Computed values

Task: estimate the r²SCAN+rVV10 result for the band of the C-C stretch of CH bonded to two C and Ru (mixed with the bend of CH bonded to two C and Ru; scissor of CH2 bonded to two C; the higher in wavenumber of 2 such; one mode per cell) at the reacting site after the step Ru(chd)(CO)3 → Ru(chd)(CO)2* + CO (chd = 1,3-cyclohexadiene) on α-cristobalite SiO2(101) with 4.9 single silanols per nm² (1.6 nm² cell) (remark: not checked against measurements; the product may have lower forms).
Answer: infrared intensity I⊥ (per cell, field perpendicular to the surface plane) 0.4 km/mol

Q: What does r²SCAN+rVV10 give for the band of the bend of OH bonded to two Zn (the higher in wavenumber of 2 such; one mode per cell) at the reacting site after the step O-H* + SiH3(NiPr2) → O-SiH3* + HNiPr2 on a-InGaZnO4 terminated by OH at an areal density of 6.9 nm⁻² (1.2 nm² cell) (remark: not checked against measurements; one small patch, and a learned potential made the glass; the product may have lower forms)?
A: The infrared intensity I⊥ (per cell, field perpendicular to the surface plane) is 0.4 km/mol.

Task: estimate the r²SCAN+rVV10 result for the band of the Si-N stretch of NH bonded to Hf and Si (one mode per cell) at the reacting site after the step N-H* + Hf(NEtMe)4 → N-Hf(NEtMe)3* + HNEtMe on Si(100)-(2×1) with 0.5 ML NH2 and 0.5 ML H (one of each on every dimer, NH2 all on one side of the row) (1.2 nm² cell) (remark: not checked against measurements; the product may have lower forms).
Answer: infrared intensity I⊥ (per cell, field perpendicular to the surface plane) 54 km/mol

Q: What does rev-vdW-DF2 give for the band of the rock of NH2 bonded to Si (mixed with the Si-N stretch of NH2 bonded to Si; motion of the slab's own bonds; the higher in wavenumber of 2 such; 5 modes per cell) at the reacting site before the step N-MoF5* + NH3 → N-MoF4(NH2)* + HF (earlier: MoF6 binds at N-H and loses F as HF; one surface proton had also moved) on β-Si3N4(0001) with 6.0 NH2/nm² and 6.0 NH/nm² (1.5 nm² cell) (remark: not checked against measurements)?
A: The infrared intensity I⊥ (per cell, field perpendicular to the surface plane) is 27 km/mol.

Q: What does r²SCAN+rVV10 give for the band of the Si-H stretch of SiH bonded to three Mo (one mode per cell) at the reacting site after the step SiH3(NiPr2) → SiH3* + NiPr2* on bare Mo(110) (1.1 nm² cell) (remark: not checked against measurements; the product may have lower forms)?
A: The infrared intensity I⊥ (per cell, field perpendicular to the surface plane) is 31 km/mol.

Q: What does r²SCAN+rVV10 give for the band of the antisymmetric B-F stretch of F bonded to B (one mode per cell) at the reacting site before the step F* + BF2* → BF3 (earlier: BF3 dissociates at its bond to F) on clean (111) surface of iridium (1.0 nm² cell) (remark: not checked against measurements)?
A: The infrared intensity I⊥ (per cell, field perpendicular to the surface plane) is 0.0 km/mol.

Q: What does rev-vdW-DF2 give for the band of the twist of CH2 bonded to Al and C (mixed with the rock of CH3 bonded to C; one mode per cell) at the reacting site after the step O-H* + AlEt3 → O-AlEt2* + C2H6 on hydroxylated (-111) surface of monoclinic HfO2 with 2.3 terminal OH/nm² and 2.3 bridging OH/nm² (1.3 nm² cell) (remark: not checked against measurements; the product may have lower forms)?
A: The infrared intensity I⊥ (per cell, field perpendicular to the surface plane) is 0.4 km/mol.